Computed values

Calculations on Pca21-phase ZrO2 with scandium on 6.25% of its cation sites, 1.56% of its O sites vacant to compensate and a further 1.56% vacant without compensation (unstressed, disorder represented by a single Zr30Sc2O62 quasirandom cell) with r2SCAN+rVV10 yield a density of 5.862 g/cm³ and an effective polar optical phonon frequency of 304 1/cm.
Calculations on solid Ga(C3H9Sb)Cl3 (C3H9Sb has SMILES [CH3][Sb]([CH3])[CH3]) (4 formula units per primitive unit cell of the Pnma molecular crystal) with rev-vdW-DF2 yield a density of 2.314 g/cm³, a shortest of the three unit-cell edge lengths of 6.408 Å, a median(a, b, c) of 9.995 Å, a largest of the lattice parameters a, b and c of 15.365 Å and a lowest optical phonon frequency at Γ of 4 1/cm.
With r2SCAN+rVV10, we obtain for (Mg, W) co-doped monoclinic Hf0.5Zr0.5O2 (P21/c) with 3.12% Mg and 3.12% W on the cation sites (unstressed, disorder represented by a single Hf15Zr15MgWO64 quasirandom cell) a density of 7.952 g/cm³ and an effective polar optical phonon frequency of 344 1/cm.
With r2SCAN+rVV10, we obtain for Al-substituted polar orthorhombic ZrO2 with Al on 6.25% of cation sites and 1.56% of the O sites vacant to compensate it ((001) film, equibiaxial strain +2%, one SQS realization, cell contents Zr30Al2O63) (remark: the polar phase is strongly distorted) a density of 5.703 g/cm³ and an effective polar optical phonon frequency of 268 1/cm.
With r2SCAN+rVV10, we obtain for polar orthorhombic (Pca21) ZrO2 ((011) film at +2% biaxial strain) a density of 5.894 g/cm³ and an effective polar optical phonon frequency of 287 1/cm.
Calculations on randomly placed Cl atoms on N sites in HfN [Fm-3m] (2.9 per 100 lattice sites, or 6% of the N sites) with DFT-PBEsol yield a density of 13.8 g/cm³ and a volume dilatation referred to a perfect lattice of as many sites (uncertain by no less than 0.5 percentage points) of 2.7 %.
With r2SCAN+rVV10, we obtain for cation–anion co-doped tetragonal Hf0.5Zr0.5O2 (P42/nmc) with Y on 3.12% of cation sites and H on 1.56% of anion sites (unstressed, disorder represented by a single Zr16Hf15YO63H quasirandom cell) a density of 8.139 g/cm³ and an effective polar optical phonon frequency of 179 1/cm.
With rev-vdW-DF2, we obtain for solid In(iPr-guan)3 (molecular crystal, sp. gr. P-1, Z(primitive) = 2) a density of 1.251 g/cm³ and a lowest optical phonon frequency at Γ of 27 1/cm.
Calculations on N atoms randomly occupying interstitial sites in Cu [#225] (5.8 defects per 100 lattice sites) with DFT-PBEsol yield a density of 8.99 g/cm³ and a volume dilatation referred to a perfect lattice of as many sites (uncertain by no less than 0.5 percentage points) of 5.0 %.
With r2SCAN+rVV10, we obtain for Zr2Al2O7 (amorphous) (for a set of 5 structural models, each with 110 atoms) (remark: a learned potential made the glass) a density of 4.66 g/cm³.
With rev-vdW-DF2, we obtain for solid Fe(C8H7F3NOS)2(OtBu) (C8H7F3NOS has SMILES Cc1nc(C=C([O-])C(F)(F)F)sc1C) (molecular crystal, sp. gr. P-1, Z(primitive) = 2) a density of 1.685 g/cm³.
With r2SCAN+rVV10, we obtain for P42/nmc-phase ZrO2 whose cation sites are 12.5% Y and whose O sites are 3.12% vacant, the vacancies compensating the dopant (in-plane lattice fixed to the polar phase's (111) plane at 0% biaxial strain, most stable orientation of this phase, one Zr28Y4O62 special quasirandom structure) (remark: the tetragonal cell is distorted, and is tetragonal only on average) a density of 5.928 g/cm³ and an effective polar optical phonon frequency of 252 1/cm.
Calculations on Co-substituted polar orthorhombic HfO2 with Co on 9.38% of cation sites and 4.69% of the O sites vacant to compensate it (unstressed, disorder represented by a single Hf29Co3O61 quasirandom cell) with r2SCAN+rVV10 yield a density of 10.000 g/cm³ and an effective polar optical phonon frequency of 295 1/cm.
With r2SCAN+rVV10, we obtain for wurtzite AlN with B on 8.33% of the cation sites, with the dopants confined to every second basal plane (stress-free, Al44B4N48 cell) a density of 3.305 g/cm³, an effective polar optical phonon frequency in the plane normal to c of 651 1/cm and an effective polar phonon frequency parallel to c of 631 1/cm.
Calculations on Ti lattice sites left vacant at random in TiSi [#62] (concentration 12% on the titanium sublattice, 6.2 per 100 sites overall) with DFT-PBEsol yield a density of 4.05 g/cm³ and a volume dilatation referred to a perfect lattice of as many sites (uncertain by no less than 0.5 percentage points) of -1.3 %.
Calculations on w-AlN:Sc with Sc at 16.7% of cation sites ((0001) film, equibiaxial strain +3%, one SQS realization, cell contents Al40Sc8N48) with r2SCAN+rVV10 yield a density of 3.242 g/cm³, an effective polar optical phonon frequency in the plane normal to c of 603 1/cm and an effective polar phonon frequency parallel to c of 500 1/cm.
With DFT-PBEsol, we obtain for randomly distributed Cu_Al substitutional defects in AlCu [#12] (concentration 24% on the aluminum sublattice, 12.0 per 100 sites overall) (remark: a cell changed shape, which a film might not allow) a density of 6.25 g/cm³ and a volume dilatation referred to a perfect lattice of as many sites (uncertain by no less than 0.5 percentage points) of -3.2 %.
Calculations on solid In2(C7H13N2)2(Me)4 (C7H13N2 has SMILES CC(C)[N-]C1=NCCC1) (molecular crystal, space group P21/c, Z = 2 in the primitive cell, hypothetical structure based on the Al analogue) with rev-vdW-DF2 (remark: the real compound may be bridged, and far less volatile) yield a density of 1.599 g/cm³ and a unique-axis cell parameter of 8.583 Å.
With r2SCAN+rVV10, we obtain for polar orthorhombic (Pca21) HfO2 with N on 3.12% of the anion sites and compensating vacancies on 1.56% of the O sites ((001) film at +2% biaxial strain, Hf32O61N2 cell) a density of 10.201 g/cm³ and an effective polar optical phonon frequency of 290 1/cm.
With r2SCAN+rVV10, we obtain for w-AlN:Gd with Gd at 4.17% of cation sites (unstressed, disorder represented by a single Al46Gd2N48 quasirandom cell) a density of 3.617 g/cm³, an effective polar optical phonon frequency in the plane normal to c of 654 1/cm and an effective polar phonon frequency parallel to c of 596 1/cm.
With r2SCAN+rVV10, we obtain for P42/nmc-phase Hf0.5Zr0.5O2 whose cation sites are 12.5% Cr and whose O sites are 3.12% vacant, the vacancies compensating the dopant (unstressed, disorder represented by a single Hf14Zr14Cr4O62 quasirandom cell) (remark: the tetragonal cell is distorted, and is tetragonal only on average) a density of 7.885 g/cm³ and an effective polar optical phonon frequency of 258 1/cm.
With r2SCAN+rVV10, we obtain for monoclinic (P21/c) ZrO2 with Cr on 18.8% of the cation sites and compensating vacancies on 4.69% of the O sites (stress-free, one quasi-random Zr26Cr6O61 cell) a density of 5.555 g/cm³ and an effective polar optical phonon frequency of 352 1/cm.
Calculations on Mg-substituted polar orthorhombic ZrO2 with Mg on 3.12% of cation sites and 1.56% of the O sites vacant to compensate it ((001) film, equibiaxial strain -3%, one SQS realization, cell contents Zr31MgO63) with r2SCAN+rVV10 yield a density of 6.154 g/cm³ and an effective polar optical phonon frequency of 323 1/cm.
With r2SCAN+rVV10, we obtain for monoclinic (P21/c) HfO2 with Gd on 6.25% of the cation sites, Sc on 6.25% of the cation sites and compensating vacancies on 3.12% of the O sites (stress-free, one quasi-random Hf28Gd2Sc2O62 cell) a density of 9.561 g/cm³ and an effective polar optical phonon frequency of 337 1/cm.